Calculations on CoCu2 (I4/mmm) with GGA-PBEsol yield an elastic stiffness constant C12 of 101.0 GPa, an elastic stiffness constant C13 of 154.3 GPa, an elastic stiffness constant C33 of 238.6 GPa, an elastic stiffness constant C44 of 107.1 GPa, a maximum local spin moment of 1.608 μB and an isotropic Poisson ratio (VRH) of 0.342.

With GGA-PBEsol, we obtain for VNiSi (F-43m) an elastic stiffness constant C12 of 140.7 GPa, an elastic stiffness constant C44 of 92.59 GPa and a maximum local spin moment of 0.726 μB.